DFT results

## MnAu5Ni6 (Pmm2)
GGA-PBEsol results
remark: doubtful
average DOS within approximately ±0.4 eV of the Fermi level: 1.265 states/eV per atom
maximum atom-resolved spin moment: 3.356 μB

## Pt5PdTe6S6 (Cm)
LDA results
average DOS within approximately ±0.4 eV of the Fermi level: 0.285 states/eV per atom

## Y3GeTe2 (P-3m1), neutral Te-on-Ge antisite (Te_{Ge}), 24-atom cell
GGA-PBEsol results
average DOS within approximately ±0.4 eV of the Fermi level: 0.397 states/eV per atom

## famatinite Cu3SbS4 (I-42m), Te substituting for Sb, 1 in 4
r²SCAN+SOC results
average DOS within approximately ±0.4 eV of the Fermi level: 0.306 states/eV per atom